Simulation summary

RbTe2O6 (#166) (temperature: 300) was studied in Boltzmann equation in the hybrid HSE06, where its mean lattice thermal conductivity at 300 K by the Boltzmann equation in HSE06 equals 1.53 W/(m K), its lattice thermal conductivity in its worst direction at 300 K by the Boltzmann equation in HSE06 equals 1.48 W/(m K), its ratio of the best direction's lattice thermal conductivity to the worst's at 300 K by the Boltzmann equation in HSE06 equals 1.05, its mean width of the phonons, as a share of their frequency, at 300 K by the Boltzmann equation in HSE06 equals 5.94 % and its share of the lattice thermal conductivity that is tunnelling between modes at 300 K by the Boltzmann equation in HSE06 equals 32.41 %. Within r²SCAN+rVV10, Ba6IrPtBi (#149) is found to have a formation energy of -0.51 eV per atom.